Calculations on C2 Hf6 N3 O1 [C2/m] with r²SCAN yield a volume-normalised absorption cross-section of a small spherical particle in water over 400–700 nm of 46 μm²/μm³ and a volume-normalised absorption cross-section of a small spherical particle in water over 700–1350 nm of 2.7 μm²/μm³.

Calculations on Cl5 K1 Mn1 Sn1 [C2/c] with HSE yield a largest magnitude of the magnetisation integrated over one Mn-centred atomic sphere of 4.34 Bohr magnetons.

With r²SCAN, we obtain for CaIr2ZnSi [P4/nmm] an Ir 5d PDOS per atom integrated over occupied states of 8.4, a centroid of the occupied Ir 5d PDOS (EF = 0) of -2.79 eV, a Zn 3d PDOS per atom integrated over occupied states of 10, a centroid of the occupied Zn 3d PDOS (EF = 0) of -7.14 eV, a Si 3p PDOS per atom integrated over occupied states of 2.9 and a centroid of the occupied Si 3p PDOS (EF = 0) of -4.30 eV.

With r²SCAN, we obtain for C3 Hf4 P1 [R-3m] a volume per atom of 14 Å^3/atom.